Within DFT (r2SCAN), an interstitial copper atom in AsIn (net charge +1 e) (remark: the host's gap nearly or wholly closes in this functional) is found to have a harmonic copper–arsenic stretch constant for the 3 closest arsenic atoms of 2.2 eV/Å² and a harmonic copper–indium stretch constant for the 3 closest indium atoms of 1.7 eV/Å².